DFT results

| formula | space group | system | functional | remark | configurational energy relative to the ordered C2 structure containing 48% unlike pairs [meV per atom] |
|---|---|---|---|---|---|
| In₇P₅As₂ | C2 | C2 order with 52% unlike pairs | SCAN | doubtful: it includes the strain energy of another functional's geometry | -1.270 |
| Ga2Al5As7 | C2 | C2 order with 43% unlike pairs | MACE-MPA-0+D3(BJ) (machine-learned potential) | - | -0.157 |